DFT results

* O60Al40 glass, substitutional gadolinium on the aluminum site (Gd_Al), mean over sites, Fermi level at the valence band's top, against hcp Gd and fcc Al: DFT (r2SCAN) (remark: the same calculation in HSE06 failed its lab check; a learned potential made the glass) formation energy (charge +1) -0.08 eV, formation energy (charge 0) 0.07 eV, formation energy (charge -1) 4.61 eV
* O60La40 glass, substitutional scandium on the lanthanum site (Sc_La), mean over sites, Fermi level at the valence band's top, against hcp Sc and double hcp La: DFT (r2SCAN) (remark: the same calculation in HSE06 failed its lab check; a learned potential made the glass) formation energy (charge +1) -0.42 eV, formation energy (charge 0) -0.37 eV, formation energy (charge -1) 2.92 eV
* O60Sc40 glass, chlorine interstitial (Cl_i), mean over sites, Fermi level at the valence band's top, against Cl2 molecules: DFT (r2SCAN) (remark: the same calculation in HSE06 failed its lab check; a learned potential made the glass) formation energy (charge +1) 0.28 eV, formation energy (charge 0) 1.48 eV, formation energy (charge -1) 1.99 eV
* amorphous GeO2, interstitial H, mean over sites, Fermi level at the valence band's top, against H2 molecules: hybrid DFT (HSE06) (remark: this method failed its lab check; a learned potential made the glass) formation energy (charge +1) -3.60 eV, formation energy (charge 0) 0.68 eV, formation energy (charge -1) 4.62 eV
* O66.67Ti33.33 glass, substitutional iridium on the titanium site (Ir_Ti), mean over sites, Fermi level at the valence band's top, against fcc Ir and ω-Ti: DFT (r2SCAN) (remark: the same calculation in HSE06 failed its lab check; a learned potential made the glass) formation energy (charge +1) 7.37 eV, formation energy (charge 0) 8.77 eV, formation energy (charge -1) 10.52 eV, formation energy (charge -2) 13.41 eV, formation energy (charge -3) 16.21 eV
* O66.67Zr33.33 glass, substitutional tellurium on the zirconium site (Te_Zr), mean over sites, Fermi level at the valence band's top, against trigonal Te and ω-Zr: DFT (r2SCAN) (remark: the same calculation in HSE06 failed its lab check; a learned potential made the glass) formation energy (charge +2) 5.56 eV, formation energy (charge +1) 7.37 eV, formation energy (charge 0) 8.37 eV, formation energy (charge -1) 11.94 eV
* Si40N40O20 glass, substitutional tantalum on the silicon site (Ta_Si), mean over sites, Fermi level at the valence band's top, against bcc Ta and Si: DFT (r2SCAN) (remark: the same calculation in HSE06 failed its lab check in oxides; a learned potential made the glass) formation energy (charge +1) -0.39 eV, formation energy (charge 0) 1.48 eV, formation energy (charge -1) 3.98 eV
* O66.67Si33.33 glass, substitutional germanium on the silicon site (Ge_Si), mean over sites, Fermi level at the valence band's top, against Ge and Si: DFT (r2SCAN) (remark: the same calculation in HSE06 failed its lab check; a learned potential made the glass) formation energy (charge 0) 3.96 eV, formation energy (charge -1) 9.69 eV, formation energy (charge -2) 15.22 eV
* O60In40 glass, substitutional sulfur on the oxygen site (S_O), mean over sites, Fermi level at the valence band's top, against orthorhombic S8 and O2 molecules: DFT (r2SCAN) (remark: the same calculation in HSE06 failed its lab check; a learned potential made the glass) formation energy (charge +2) 0.93 eV, formation energy (charge +1) 2.44 eV, formation energy (charge 0) 2.85 eV
* amorphous Zr2Al2O7, Ag on Al's site, mean over sites, Fermi level at the valence band's top, against fcc Ag and fcc Al: DFT (r2SCAN) (remark: the same calculation in HSE06 failed its lab check; a learned potential made the glass) formation energy (charge +1) 8.27 eV, formation energy (charge 0) 8.62 eV, formation energy (charge -1) 9.98 eV, formation energy (charge -2) 11.70 eV
* a-InGaZnO4, Te_Ga, mean over sites, Fermi level at the valence band's top, against trigonal Te and α-Ga: DFT (r2SCAN) (remark: the same calculation in HSE06 failed its lab check; a learned potential made the glass; only 3 of 6 sites gave a value) formation energy (charge 0) 4.64 eV
* Al42.86O42.86N14.29 glass, substitutional fluorine on the oxygen site (F_O), mean over sites, Fermi level at the valence band's top, against F2 molecules and O2 molecules: hybrid DFT (HSE06) (remark: this method failed its lab check in oxides; a learned potential made the glass; the carrier often lies away from the defect) formation energy (charge -1) 5.56 eV